First-principles data

Within vdW-DF2, Na2SrSbH in No. 123 is found to have an electron band mass of 0.33 m0.
Within LDA, Y3Ni2CuAl3 in No. 189 is found to have an average DOS within approximately ±0.2 eV of the Fermi level of 0.686 states/eV per atom.
Within PBEsol, SnGe3Pb8 in No. 156 is found to have a ΔE_f of 0.30 eV per atom.
Within r2SCAN+rVV10, TiNb3S5Se3 in No. 156 is found to have an average DOS within approximately ±0.4 eV of the Fermi level of 0.484 states/eV per atom, a VRH shear modulus G of 25.25 GPa, an E_Hill of 63.37 GPa, a C11 of 143.7 GPa, a C12 of 35.07 GPa and a C13 of 11.54 GPa.
Within PET-OMAD-S (machine-learned potential), HfNbRuZn in No. 139 is found to have a transverse sound velocity v_t of the polycrystalline aggregate of 2.068 km s⁻¹ and a Θ_D (elastic) of 273.8 K.
Within PBEsol, Rb2HfCl2I4 in C2/m (-1% uniaxial strain along [100]) is found to have a volume per atom of 36.5 Å3/atom.
CrNi2Ag in No. 123 (at 10 GPa) was studied in PBEsol, where its average DOS within approximately ±0.2 eV of the Fermi level equals 0.826 states/eV per atom and its Fermi-surface average of v_F equals 3.525 10⁵ m/s.
CsRbS in No. 216 was studied in PBEsol, where its frequency of the lowest Γ-point optical mode (negative values denote imaginary frequencies) equals 71.28 1/cm, its one-third of the trace of the high-frequency dielectric tensor equals 3.456, its mean phonon thermal conductivity κ_ph at a temperature of 300 K equals 1.343 W/mK, its mean phonon thermal conductivity κ_ph at 300 K, excluding phonon-isotope scattering equals 1.345 W/mK, its directionally averaged long-wavelength refractive index equals 1.859 and its double refraction (n_e − n_o) equals 0.000.
Within SCAN, Cs2HgSiSe4 in No. 82 (on the lattice of Cs2HgGeSe4) is found to have a calculated electronic band gap of 1.78 eV.
Within WC, Mg2NiPd3Al2 in No. 107 (remark: doubtful: it includes the strain energy of another functional's geometry) is found to have a formation energy referenced to the P4/mmm phases of MgNi2Al and MgPd2Al of 11.43 meV/atom.
Within HSE06, Lu3AuO6 in No. 2 is found to have a calculated E_g (direct) of 3.731 eV.
TaRu7 in P-6m2 was studied in SevenNet-0 (machine-learned potential), where its bulk modulus equals 279 GPa.
RbKMgH4 in I4mm (at 5 GPa) was studied in SCAN+rVV10, where its calculated E_g (direct) equals 4.237 eV.
NaRhF6 in No. 148 was studied in HISS, where its volume per atom equals 13.7 Å3/atom.
Within PET-OMat-S (machine-learned potential), RhCu2 in No. 12 is found to have a ΔE_f of 0.08 eV per atom.
Within r2SCAN, BaLaCoO4 in No. 107 is found to have an average DOS within approximately ±0.2 eV of the Fermi level of 0.331 states/eV per atom, a spin polarization ratio near the Fermi energy of -47.28 % and a largest local magnetic moment (spin contribution) of 2.334 Bohr magnetons.
NbTi2Ru3 in No. 123 (on the lattice of ZrTi2Ru3) was studied in LDA, where its calculated electronic band gap equals 0.00 eV.
Within HSE12s+SOC, Ti3Sn in No. 223 is found to have an average DOS within approximately ±0.2 eV of the Fermi level of 1.334 states/eV per atom.
Ti4AsPS4 in No. 10 was studied in rVV10, where its volume per atom equals 18.6 Å3/atom.
PdNiIn3 in No. 156 was studied in LDA, where its calculated electronic band gap equals 0.00 eV.
Within PBEsol+D3(BJ)-ATM, Ga2Te5 in No. 87 is found to have a ΔE_f of -0.19 eV per atom.
Within r2SCAN+D3(BJ), Mg2HgZnS4 in No. 156 is found to have a volume per atom of 22.3 Å3/atom.
Within HSE06, Nb2PtAl3 in P63/mmc is found to have a ΔE_f of -0.81 eV per atom.
TiSi3C4 in No. 156 (+1.6% uniaxial strain along [0001]) was studied in PET-OMAD-S (machine-learned potential), where its E(ε) − E(0) equals 3.571 meV/atom and its uniaxial stress σ (positive in tension) equals 6.319 GPa.
Within SG4, CdMg3Te4 in Pmm2 is found to have a frequency of the lowest Γ-point optical mode (negative values denote imaginary frequencies) of 36.13 1/cm, a one-third of the trace of the high-frequency dielectric tensor of 6.276 and a directionally averaged long-wavelength refractive index of 2.505.
Within r2SCAN, Lu3TaO7 in C2221 is found to have a frequency of the lowest Γ-point optical mode (negative values denote imaginary frequencies) of 65.81 1/cm.
Within PBEsol, MoRhNi in No. 194 (on the lattice of TaRhNi) is found to have a frequency of the lowest Γ-point optical mode (negative values denote imaginary frequencies) of -71.24 1/cm.
Within HSE06, Ag2ZnGeS2Se2 in No. 42 is found to have a calculated E_g (direct) of 1.109 eV.
Ba2NiZn in No. 160 was studied in r2SCAN+rVV10, where its average DOS within approximately ±0.2 eV of the Fermi level equals 0.818 states/eV per atom and its Fermi-surface average of v_F equals 2.959 10⁵ m/s.
Within r2SCAN, PtCuIn4 in No. 97 is found to have a basal-plane resistivity due to electron-phonon scattering at 300 K of 13.30 μΩ-cm, a phonon-limited resistivity along the c axis at 300 K of 15.46 μΩ-cm, an electron-phonon coupling strength λ of 0.590 and an electronic mean free path at T = 300 K of 8.442 nm.
Ru7Pt in No. 187 was studied in HSE06, where its average DOS within approximately ±0.2 eV of the Fermi level equals 0.688 states/eV per atom.
Within r2SCAN, Mg2CdZn3S6 in No. 156 is found to have a calculated density of 4.380 g/cm3, an average nearest-neighbor distance of 2.571 Å, a lattice parameter a of 3.659 Å, a c-axis lattice parameter of 17.96 Å and an average distance from the S site to its 6 nearest neighbors of 2.590 Å.